First-principles data

bare Cu(111) versus methylated amorphous SiO2 (a model of SiOCH), with 2.8 Si-CH3 and 1.4 OH per nm², initial uptake of SiH2I2 after the inhibitor butanethiol (100 Pa; a layer with a one-molecule gap in each cell wherever it stays), under 10 Pa of precursor
functional: transition-state theory on rev-vdW-DF2//r2SCAN+rVV10 (no better than guessing on published processes)
remark: this method missed its lab check on sticking probabilities; first steps on ideal surfaces, not a film's selectivity; one patch of a glass that a learned potential made; the limits are for a further step that takes 1 s or no time; the slab may have a lower form; this approach missed its lab check on selectivity
lower limit of log10 r_uptake(Cu(111)) − log10 r_uptake(SiOCH) at 250 °C: -4.3
log10(uptake rate on Cu(111) / uptake rate on SiOCH) at 250 °C, upper limit: 8.7